Formula; Space group; Case; Functional; Remark; Result
(2×1) Si(001) with H termination everywhere else; -; band of the antisymmetric Si-H stretch of SiH2 bonded to Cl and Ge (one mode per cell) at the reacting site after the step SiH2Cl2(g) → SiH2Cl* + Cl* (at the two atoms of one dimer (bare Si and bare Ge)), A_cell = 2.4 nm²; r2SCAN+rVV10; the product may have lower forms; "mean bond length ⟨r⟩ of the stretching bonds 1.484 Å; interatomic force constant along the bond axis, from the Cartesian Hessian 16.8 eV/Å²"
tetragonal (P42/nmc) ZrO2 co-doped with 3.12 at.% Mg and 6.25 at.% Nb (cation basis); -; fully relaxed, single Zr29Nb2MgO64 SQS; r2SCAN+rVV10; not checked against measurements; "arithmetic mean of the Voigt and Reuss bulk moduli 190 GPa; arithmetic mean of the Voigt and Reuss shear moduli 65 GPa"
a shorted capacitor of polar (Pca21) HfO2 (111) between V-ended VN(111) electrodes; -; 6 cation planes thick, rock-salt VN strained to fit the film, abrupt single-domain model, polarization counted from cubic fluorite; r2SCAN+rVV10; "not checked against measurements; the electrode is strained by up to 7.3%; an electrode reconstructed"; P_z(film center)/P_z(bulk) 104 %
fluorosilicate glass (SiOF) with 7% F (modelled as Si36F8O68); -; one triplet O2 molecule, at one cell's bottleneck, in a ring of 9 Si and 9 O atoms, centred 1.72 Å from the nearest atom of the undisturbed glass, closest contact O to F 2.45 Å; r2SCAN on r2SCAN+rVV10 geometries; "not checked against measurements; the glass is a bond-switching model; the search can miss sites where the gas takes an electron or reacts"; "permeation barrier (highest point on the lowest-barrier path through the glass, relative to the free gas) 0.92 eV; migration energy E_m (deepest site to the peak of the lowest-barrier path across the glass) 1.02 eV"
amorphous Ta2O5 with 4.7 OH/nm²; -; "HfCl4 adsorbed on a full inhibitor layer of trimethoxy(propyl)silane (bound by Si(nPr)(OMe)3 + H* → SiC5H13O2* + CH4O; 1.6 per nm²), slab cell with a surface area of 1.27 nm²"; HSE06-D3(BJ)//r2SCAN+rVV10; "not checked against measurements; one patch of a glass that a learned potential made; the slab has a lower form"; adsorption energy for molecular (undissociated) adsorption, negative if favourable -1.64 eV
elementary step Ni(CH2CHCH2)(CH2CHCH)* → Ni(CH2CHCH2)* + CH2CHCH* on NiSi(111) with mixed Ni/Si termination; -; -; rev-vdW-DF2; -; "stretched Ni-C bond length in the TS geometry (bond breaking) 2.35 Å; ν_imag of the transition state (magnitude, slab frozen) 63 cm⁻¹; total net Bader charge of the adsorbed species in the TS geometry -1.97 e; change in forward activation energy on including zero-point energy -0.01 eV"
free pair of neutral oxygen and cesium atoms; -; lowest-energy electronic solution found, vs. two non-interacting atoms; scalar-relativistic Hartree-Fock; not checked against measurements; "V(r = 1.1 Å) 45.26 eV; V(r = 1.2 Å) 27.13 eV; V(r = 1.3 Å) 16.28 eV; V(r = 1.4 Å) 9.853 eV; V(r = 1.5 Å) 6.060 eV; V(r = 1.6 Å) 3.755 eV"
In-Ga-Zn oxide (amorphous, 1:1:2 metal atomic ratio); -; "O atom (bonded to 1 In, 1 Ga and 1 Zn; to 2 In, 1 Ga and 1 Zn without the defect; 2.63 Å from the defect) at an O vacancy holding one H (charge -1; as H on metal; the missing O was bonded to 1 In, 1 Ga and 2 Zn; nearest metals In at 1.7 Å, In at 2.1 Å, Zn at 2.2 Å, Ga at 2.7 Å and Zn at 3.2 Å)"; LAK on r2SCAN geometries; "such values missed their lab check; a learned potential made the glass; metals trap two of the electrons, and in HSE06 such forms are almost never as stable as charge +1; includes a lasting rearrangement of the glass; the sign means little, as η is near 1"; C_Q(¹⁷O) 3.08 MHz
amorphous indium-zinc oxide (1:3 In:Zn); -; Zn atom (bonded to 4 O at 1.90 to 2.06 Å), quenched structure 1, no defects; r2SCAN meta-GGA; "such values missed their lab check; a learned potential made the glass"; "⁶⁷Zn quadrupolar coupling constant C_Q 26.4 MHz; η (EFG) 0.47"
amorphous gallium-zinc oxide (5:1 Ga:Zn); -; "Ga atom (bonded to 5 O; 3.63 Å from the defect) at interstitial H (charge -1; as H on metal; nearest metals Zn at 1.7 Å, Ga at 1.7 Å, Zn at 3.1 Å, Ga at 3.2 Å and Zn at 3.2 Å)"; r2SCAN meta-GGA; "such values missed their lab check; a learned potential made the glass; usually not the lowest form at this charge; includes a lasting rearrangement of the glass"; "nuclear quadrupole coupling constant C_Q of ⁷¹Ga 12.7 MHz; η (EFG) 0.31"
Al(CH3CH(CH3)O)Cl2(ad) → AlCl2(ad) + CH3CH(CH3)O(ad) on γ-TiAl(110) (Al termination); -; -; harmonic transition-state theory on RPBE//rev-vdW-DF2; -; "decadic logarithm of the forward rate coefficient in s⁻¹ at 200 °C 3.8; decadic logarithm of the forward rate coefficient in s⁻¹ at 300 °C 5.4; decadic logarithm of the forward rate coefficient in s⁻¹ at 400 °C 6.6; log10(k_rev/s⁻¹) at 300 °C, per site at unit coverages 8.1; log10 of the reactive sticking probability at 300 °C -0.6"
HfCp(NMe2)3 adsorbed on bare θ-TaN(0001), ending in Ta; -; adsorbed without dissociation, 1.12/nm²; r2SCAN+rVV10; the surface is metastable, as it has a lower form; "shortest bond length between an N atom of the adsorbate and an Ta atom of the surface 2.29 Å; shortest bond length between an H atom of the adsorbate and an Ta atom of the surface 2.22 Å; largest change in hafnium-nitrogen bond length on adsorption 0.178 Å; largest change in hafnium-carbon bond length on adsorption 0.125 Å; largest change in carbon-hydrogen bond length on adsorption 0.026 Å"
hcp Co; P63/mmc; Ag on Co's site; DFT (PBEsol); the same calculation in RPBE missed its lab check; "trace of the relaxation volume tensor 6.3 Å³; dE_f/dε for biaxial strain in the (001) plane, tension positive -142 meV/%; strain derivative of the defect formation energy under uniaxial tension along [100] -42 meV/%"
gaseous BH(OtBu); -; name: (tert-butoxo)hydridoboron; ωB97M-V//ωB97X-D3(BJ); -; ΔE for cation relaxation from the neutral equilibrium structure -1.71 eV
the reaction CHC* + O* → C2* + OH* on W(110); -; -; optB88-vdW//rev-vdW-DF2; the same calculation in rev-vdW-DF2 missed its lab check; ΔE‡ from the separately adsorbed reactants 1.90 eV
BH(NH3) + H⁺ + 2e⁻ channel in the electron ionization of gas-phase BH2(NH3); -; -; CCSD(T)//ωB97X-D3(BJ); "not checked against measurements; a ground state's spin is unsure; spin-contaminated"; thermodynamic threshold (T = 0 K) 17.75 eV
α-quartz GeO2; P3121; Mo on Ge's site; r2SCAN with HSE06 band edges; "less sure for a partly filled d or f shell; the host's gap may be too narrow"; "(+2/+1) CTL above the VBM 2.87 eV; (+2/+1) CTL below the CBM 2.61 eV; (+1/0) CTL above the VBM 4.11 eV; (+1/0) CTL below the CBM 1.38 eV"
the gas-phase reaction Ti(NMe2)3(OEt) → TiH(NMe2)3 + MeCHO; -; -; ωB97M(2)//PBE0-D3(BJ); "not checked against measurements; the saddle lies below the separated products"; ΔH‡_298K for a single step 221.4 kJ/mol
an O vacancy near the interface of Al2O3 on GaN(0001); -; 0.8 Å into the amorphous Al2O3 from interface 1, the Ga face, (0001), of GaN against Al2O3; r2SCAN meta-GGA; "one site in one model; a lower structure may be missing; the same calculation in HSE06 missed its lab check"; thermodynamic charge transition level ε(+2/0) referenced to the GaN valence band maximum 1.46 eV
reaction SiH2Cl2* → SiHCl2* + H* on Si-terminated ZrSi2(021) (axes c < a < b); -; -; harmonic transition-state theory on r2SCAN+rVV10//rev-vdW-DF2; the same calculation in rev-vdW-DF2 missed its lab check on barriers; "decadic logarithm of the forward rate coefficient in s⁻¹ at 200 °C 11.5; decadic logarithm of the forward rate coefficient in s⁻¹ at 300 °C 11.6; decadic logarithm of the forward rate coefficient in s⁻¹ at 400 °C 11.7; log10(k_rev/s⁻¹) at 300 °C, per site at unit coverages -0.3; log10 of the reactive sticking probability at 300 °C -0.9"
yttrium-doped wurtzite Al0.67Sc0.33N (16.7% of cation sites); -; (0001)-oriented film at -2% biaxial strain, single Al24Sc16Y8N48 special quasirandom structure; DFT (PBEsol); not checked against measurements; "unit-cell dimension a 3.344 Å; cell length c 5.119 Å"
TiSi; Pnma; randomly placed Si atoms on Ti sites, 3.1 per 100 lattice sites, or 6% of the Ti sites; r2SCAN on PBEsol geometries; -; Fermi-level DOS per atom 0.37 states/(eV atom)
the first transition state in the aqueous cleavage of the Si-O bond of Si(CH3)(OH)2-OH (a cluster model of a low-k organosilicate) by HF with H3O⁺; -; "3 further explicit waters, etchant at 1 mol/L, its parts already together, associative path; at this point: Si-F forms and 3 H transfers"; B3LYP-D4/C-PCM; -; "Si–O_LG distance (LG: leaving group) 1.675 Å; magnitude of the unstable-mode frequency 195 cm⁻¹; d(Si–F) of the forming bond 2.183 Å; bond angle between the attacking and departing groups 82 °"
N_O in amorphous In-Ga-Zn-O (In:Ga:Zn = 2:1:3); -; O site originally coordinated by Ga (1.78 Å) and two Zn (1.88 and 1.97 Å); r2SCAN meta-GGA; "a learned potential made the glass; not checked against measurements, and a related check on crystals missed; a single hole may be bound too weakly; one site in one model"; "(+1/0) CTL below the CBM 0.39 eV; (0/-1) CTL below the CBM -0.11 eV; (+1/0) CTL above the VBM 0.72 eV; (0/-1) CTL above the VBM 1.22 eV"
α-cristobalite SiO2(101) (4.9 single silanols/nm²); -; ordered monolayer of the aminosilane C11H19NSi (O-H* + R-SiMe2(NMe2) → O-SiMe2R* + HNMe2, R = benzyl), surface density 2.45 molecules per nm², 2 in each cell; BEEF-vdW on rev-vdW-DF2 geometries; not checked against measurements; grafting energy per molecule from the vapour onto the ungrafted surface (favourable when negative) -1.14 eV
gas-phase ion-pair formation e⁻ + InH(NEt2) → InH⁻ + NEt2⁺ (rearranged) + e⁻; -; -; r2SCAN-D4//ωB97X-D3(BJ); not checked against measurements; thermodynamic threshold (T = 0 K) 5.89 eV
the gas-phase dissociative ionization e⁻ + RuH2(PF3)4 → RuH2(PF3)3 + PF3⁺ + 2 e⁻; -; -; PBE0-D3(BJ)//ωB97X-D3(BJ); not checked against measurements; thermodynamic threshold (T = 0 K) 13.14 eV
gas-phase dissociative electron attachment e⁻ + SiH2(OEt) → SiH(OEt)⁻ + H; -; -; ωB97M-V//ωB97X-D3(BJ); not checked against measurements; thermodynamic threshold (T = 0 K) 1.91 eV
rutile SnO2; -; defect pair of substitutional Al on the Sn site and substitutional F on the O site, most favourable atomic arrangement for each defect charge; HSE06 hybrid DFT; "the supercell may bias an open shell's anisotropy; not checked against measurements"; "min eig(P_ij), elastic dipole tensor, q = +1, E_F − E_VBM = 0 (positive for expansion) -16.7 eV; middle eigenvalue of the elastic dipole tensor, charge state +1, E_F at the valence band maximum (positive for lattice expansion) -10.4 eV; largest principal elastic dipole component, q = +1, Fermi level referenced to and set at the VBM (positive sign for lattice dilation) 2.6 eV"
amorphous HfO2 with 6.7 OH per nm²; -; reaction O-H* + PH2(tBu) → O-PH(tBu)* + H2 (PH2(tBu) = (tert-butyl)phosphine), 1.19 nm² cell; r2SCAN+rVV10; "not checked against measurements; one patch of a glass that a learned potential made; other bonds change too"; reaction energy including product desorption, relative to the separated reactants 0.35 eV
polar orthorhombic (Pca21) Hf0.5Zr0.5O2 with Ce on 6.25% of the cation sites; -; (111) film at +2% biaxial strain, one quasi-random Hf15Zr15Ce2O64 cell, single domain, axis 1 the long one and 3 along the polarization as counted from fluorite; DFT-LDA; not checked against measurements; "piezoelectric tensor component e33 -1.49 C m⁻²; piezoelectric tensor component e31 -1.70 C m⁻²; piezoelectric tensor component e32 -1.61 C m⁻²; piezoelectric tensor component e15 -0.22 C m⁻²; piezoelectric tensor component e24 0.78 C m⁻²"
BH2OC(CH3)(CHC(CH3)(O))* → BHOC(CH3)(CHC(CH3)(O))* + H* on Cu(111); -; -; harmonic transition-state theory on RPBE//rev-vdW-DF2; -; "log10(k_rev/s⁻¹) at 300 °C, per site at unit coverages 11.0; log10 of the reactive sticking probability at 300 °C -19.3"